DFT results

According to CCSD(T)//ωB97X-D3(BJ), dissociative electron attachment to gas-phase CrF4 yielding CrF3⁻ + F (remark: not checked against measurements; some of this molecule's thresholds have a large triples correction) has a thermodynamic threshold (T = 0 K) of 1.38 eV.
At the r2SCAN-D4//ωB97X-D3(BJ) level, the gas-phase dissociative ionization e⁻ + VO(OiPr)3 → VO(OiPr)2⁺ + OiPr + 2 e⁻ (remark: not checked against measurements) shows a thermodynamic threshold (T = 0 K) of 11.37 eV.
At the B2GP-PLYP-D3(BJ)//ωB97X-D3(BJ) level, the gas-phase dissociative ionization e⁻ + ZnMe(hfac) → ZnMe⁺ + hfac + 2 e⁻ (hfac: hexafluoroacetylacetonato) (remark: not checked against measurements) shows a thermodynamic threshold (T = 0 K) of 11.88 eV.
At the B2GP-PLYP-D3(BJ)//ωB97X-D3(BJ) level, dissociative electron attachment to gas-phase RuO2H yielding RuO2⁻ + H (remark: not checked against measurements) shows a thermodynamic threshold (T = 0 K) of 0.52 eV.
According to ωB97M-V//ωB97X-D3(BJ), gas-phase negative ion formation via e⁻ + SbH2Br → SbH2 + Br⁻ (remark: not checked against measurements) has a thermodynamic threshold (T = 0 K) of -0.64 eV.
At the CCSD(T)//ωB97X-D3(BJ) level, the gas-phase dissociative electron attachment e⁻ + SnMe2(OMe) → SnMe(OMe)⁻ + CH3 (remark: not checked against measurements) shows a thermodynamic threshold (T = 0 K) of 0.53 eV.
At the ωB97M-V//ωB97X-D3(BJ) level, the gas-phase dissociative ionization e⁻ + GaH2(OH) → GaH(OH)⁺ + H + 2 e⁻ (remark: not checked against measurements) shows a thermodynamic threshold (T = 0 K) of 10.58 eV.
According to B2GP-PLYP-D3(BJ)//ωB97X-D3(BJ), the gas-phase ion-pair formation e⁻ + Hf(NHMe)4 → Hf(NHMe)3⁺ + NHMe⁻ + e⁻ (remark: not checked against measurements) has a thermodynamic threshold (T = 0 K) of 9.35 eV.